Simulation summary

formula, space group, system, lab value, theory, calculated energy band gap [eV]
Sb2Se3, Pnma, "sheet, 1 layer", bulk Sb2Se3 (Pnma): band gap 1.2 eV (300 K), PBE0@PBE, 1.99